Computed values

crystal & symmetry & theory & result \\
\hline
Al$_{3}$Co$_{4}$Mo & P4/mmm & DFT-HSE06 & net moment 0.46 μB per atom \\
CuLaO$_{2}$ & P6$_{3}$/mmc & TPSSh & calculated band gap 3.45 eV \\